Calculations on O$_{4}$SbSc (Cmmm, orthorhombic) (-0.8% uniaxial strain along [010]) with DFT-PBEsol yield a calculated band gap E$_{g}$ of 1.52 eV.
Calculations on AgAuCaLa (F-43m, cubic) with DFT-r2SCAN yield a calculated band gap E$_{g}$ of 0.00 eV.